m-HfO2, N–Li defect pair (N_O–Li_i), charge +1, spin 1/2, on the O site with 3 Hf at a mean 2.08 Å, about C1 symmetry, nucleus: Hf with 6 O at 2.07 to 2.23 Å, 1 N at 2.15 Å and 1 Li at 2.46 Å, 2.15 Å from the atom with the most spin | r²SCAN on HSE06 geometries (remark: this charge is never the stable one) | Voronoi spin population of the atom: -0.007 electrons
HfZrO4 in Pc, F on O's site next to Ta on Hf's site, polar orthorhombic phase, Hf and Zr in alternate (001) planes, charge -1, spin 1/2, on the O site with 2 Hf and 2 Zr at a mean 2.19 Å, about C1 symmetry, nucleus: Hf with 7 O at 2.09 to 2.29 Å, 3.32 Å from the atom with the most spin | DD-PBE0 on HSE06 geometries (remark: this charge is never the stable one) | Voronoi spin population of the atom: 0.039 electrons
4H-SiC, Ga–O defect pair (Ga_Si–O_i), 4H polytype, charge 0, spin 1/2, on the quasi-cubic site of Si, about Cs symmetry, nucleus: Si with 1 O at 1.65 Å and 3 C at 1.84 to 1.85 Å, 2.63 Å from the atom with the most spin | PBEsol on HSE06 geometries | Voronoi spin population of the atom: 0.016 electrons
diamond cubic Si in Fd-3m, As on Si's site next to S on Si's site, charge 0, spin 1/2, about Cs symmetry, nucleus: Si with 1 S at 2.28 Å and 3 Si at 2.33 to 2.36 Å, 3.95 Å from the atom with the most spin | PBEsol on HSE06 geometries (remark: the cell is far too small for this state) | Voronoi spin population of the atom: 0.063 electrons